- BeAm2Si2O7 (space group P-421m): r²SCAN electron density of states mass 0.35 m_e, effective density of conduction states at 300 K 5.1e+18 per cm³, distance to the next conduction band of its spin 0.91 eV, distance to the conduction bottom of the other spin 0.36 eV, hole density of states mass 15 m_e, effective density of valence states at 300 K 1.5e+21 per cm³
- calcium molybdenum nitride Ca3MoN4 (space group Pmn21): r²SCAN electron density of states mass 2.3 m_e, effective density of conduction states at 300 K 9e+19 per cm³, distance to the next conduction band 0.09 eV, hole mass 3.9 m_e, hole density of states mass 4.4 m_e, effective density of valence states at 300 K 2.3e+20 per cm³